CsLuS₂ (R-3m), (11-20) face, slab thickness = 7.9 Å by PBEsol -> surface energy γ 0.53 J m⁻²